Computed values

rhombohedral CaCuF6 (R-3) by HSE06 hybrid DFT (remark: doubtful: the run may have ended in a false, metastable or unconverged electronic or spin state) -> theoretical bandgap 0.00 eV
BaAu2Ga2 (I4/mmm) by r2SCAN meta-GGA -> mean atomic volume 23.2 Å3/atom
gamma′-TiCo3, under biaxial strain of +1.5% in the (001) plane by MACE-MPA-0 (machine-learned potential) -> elastic strain energy 1.975 meV atom⁻¹, ⟨σ∥⟩ (tension positive) 1.691 GPa
rhombohedral MgGa2TiO6 (R3) by HSE06 hybrid DFT -> ΔEf -2.48 eV/atom
La3ZnN (P4/mmm) by DFT (PBEsol) -> mean atomic volume 23.4 Å3/atom
NaZnAsO4 (I-4) by r2SCAN meta-GGA -> wavenumber of the lowest-lying optical phonon at the Brillouin zone centre (negative if imaginary) 111.8 cm⁻¹, relative permittivity εr (electronic contribution, averaged over directions) 2.750, long-wavelength index of refraction (isotropic average) 1.658, refractive index difference ne − no 0.018
orthorhombic ScFeO3 (Amm2), lattice parameters set to TiFeO3 values by HSE06 hybrid DFT (remark: without LO-TO splitting) -> highest-frequency Γ mode without LO–TO splitting 731 cm⁻¹
orthorhombic ordered BeHgS0.5Te1.5 (Pmm2), under biaxial strain of -1% in the (001) plane by r2SCAN0 -> theoretical bandgap 1.87 eV
tetragonal ordered Cd0.8Zn0.2Se (I-4m2) by DFT (PBEsol) (remark: doubtful) -> static dielectric constant κ 11.4
trigonal BaMgHg2Al2 (P-3m1) by HSE06 hybrid DFT -> wavenumber of the lowest-lying optical phonon at the Brillouin zone centre (negative if imaginary) 33.68 cm⁻¹
rhombohedral CrRu2Pb (R-3m) by HSE06 hybrid DFT -> magnetic moment 0.00 μB/atom
trigonal KScS2 (P-3m1) by DFT (PBEsol) -> C13 23.82 GPa, C33 110.2 GPa, C44 25.64 GPa, isotropic Poisson ratio (VRH) 0.253, longitudinal sound speed in the polycrystalline material 5.858 km s⁻¹, isotropic aggregate VS 3.370 km s⁻¹